DFT results

r2SCAN run on amorphous Ga-Zn mixed oxide with a molar Ga-to-Zn ratio of 5:1, Ga atom (bonded to 4 O at 1.83 to 1.87 Å) (the highest in coupling of 3 such), quenched structure 7, no defects (remark: such values missed their lab check; a learned potential made the glass) finished: C_Q(⁷¹Ga) = 6.6 MHz, asymmetry parameter of the nuclear quadrupole interaction = 0.83
HSE06 on r2SCAN geometries run on amorphous Ga-Zn mixed oxide with a molar Ga-to-Zn ratio of 1:1, Ga atom (bonded to 4 O at 1.83 to 1.86 Å), quenched structure 7, no defects (remark: such values missed their lab check; a learned potential made the glass) finished: C_Q(⁷¹Ga) = -8.3 MHz